First-principles data

One impact of a neutral 5 eV F atom on bare W(110) (incident along the normal, on a line that passes 0.87 Å from W at the top and 0.84 Å from W 2.1 Å below the top, slab at 0 K) was studied in r2SCAN molecular dynamics (remark: not checked against measurements; one trajectory, not a mean), where its final translational energy E_f of scattered F equals 1.90 eV, its scattered F energy normalized to its incident energy equals 38.1 %, its polar emission angle of reflected fluorine, measured from the target normal equals 39 ° and its angle between the incident and final velocities of the scattered F equals 141 °.